Calculated properties

Formula  Space group  Case  Functional  Remark  Result
WRu  R-3m  -  PBE  -  DOS within ~0.2 eV of EF 0.921 states/eV per atom; ⟨vF⟩ 5.685 10⁵ m/s
TiSi  Cmmm  (100) surface, 10.9 Å film  LDA  -  DOS within ~0.2 eV of EF 0.693 states/eV per atom
diamond-cubic Ge  Fd-3m, #227  -  PBE+rVV10L  doubtful  DOS within ~0.2 eV of EF 0.018 states/eV per atom
δ′-NbN  -  (10-10) facet, thickness t = 5.2 Å  PBE  -  DOS within ~0.2 eV of EF 0.784 states/eV per atom